Computed values

compound, symmetry, functional, remark, result
orthorhombic Bi₂S₂BrI, "Pmm2, No. 25", rev-vdW-DF2, -, hole mass (harmonic mean over directions) 0.562 m_e
cubic ZrRhCoAl, "F4̄3m, No. 216", DFT-r2SCAN, not the ground state, formation energy -0.78 eV per atom